{"formula": "Co4La8Sr", "sg": "I4/m", "xc": "r2SCAN", "real permittivity ε′ at 633 nm": -3.7, "ε_2 at 633 nm": 21}
{"formula": "GaMg6Pt", "sg": "I4/mmm", "xc": "r2SCAN", "real permittivity ε′ at 633 nm": -28, "ε_2 at 633 nm": 19}
{"formula": "InIrNb", "sg": "P-62m", "xc": "r2SCAN", "real permittivity ε′ at 633 nm": 14, "ε_2 at 633 nm": 33}
{"formula": "Sc2Pd3Cu", "sg": "P-3m1", "xc": "r2SCAN", "real permittivity ε′ at 633 nm": -0.98, "ε_2 at 633 nm": 9.5}
{"formula": "Ni8Y3Zn", "sg": "R3m", "xc": "r2SCAN", "real permittivity ε′ at 633 nm": -5.4, "ε_2 at 633 nm": 21}
{"formula": "PdRh5", "sg": "Cmmm", "xc": "r2SCAN", "real permittivity ε′ at 633 nm": -37, "ε_2 at 633 nm": 30}
{"formula": "CuHfPd14", "sg": "P4/mmm", "xc": "r2SCAN", "real permittivity ε′ at 633 nm": -13, "ε_2 at 633 nm": 18}
{"formula": "In2PdPr", "sg": "I4mm", "xc": "r2SCAN", "real permittivity ε′ at 633 nm": 1.3, "ε_2 at 633 nm": 23}